GaLiPdZr [F-43m, No. 216] / DFT-PBEsol / hole effective mass (harmonic mean over directions): 0.727 m_0 / isotropic shear modulus μ (Hill approximation): 64.67 GPa / modulus of elasticity (Hill average): 165.8 GPa / c<sub>11</sub>: 173.6 GPa / c<sub>12</sub>: 103.1 GPa
CoRh<sub>3</sub> [Pm-3m, No. 221] / DFT-r2SCAN / N(E) within ~0.2 eV of E<sub>F</sub>: 0.947 states/eV per atom / Fermi-surface average of v<sub>F</sub>: 4.398 10⁵ m/s / spin polarisation near the Fermi level: -35.27 % / max. atomic spin moment m<sub>s</sub>: 2.293 μB
BrCsF<sub>2</sub> [R-3m, No. 166], +0.75% biaxial strain in the (0001) plane / MS0 / volume per atom: 24.7 Å3/atom
Ge2AsPSe2 [P-1] / DD-RSH-CAM / theoretical band gap: 1.20 eV
Fe<sub>2</sub>La<sub>2</sub>MnRhSi<sub>4</sub> [C222, No. 21] / DFT-r2SCAN (remark: doubtful: the cell isn't fully relaxed) / net spin moment: 0.75 Bohr magnetons per atom
CMoNTi [Pmm2, No. 25] / MACE-MPA-0 (machine-learned potential) / bulk modulus: 327 GPa
BaLaNi2Sb2 [P-3m1] / AM05 / formation enthalpy: -0.68 eV atom⁻¹
ClF<sub>6</sub>K [R-3, No. 148] / r²SCAN+D3(BJ) / static dielectric constant: 10.4